{"formula": "diamond cubic Si", "sg": "Fd-3m", "case": "Sn on Si's site next to Zn on Si's site, charge -1, spin 1/2, about C3v symmetry, nucleus: Si with 4 Si at 2.35 to 2.36 Å, 3.91 Å from the atom with the most spin, mean of 3 alike", "xc": "PBEsol on HSE06 geometries", "N↑ − N↓ in the atom's Voronoi cell [electrons]": 0.028}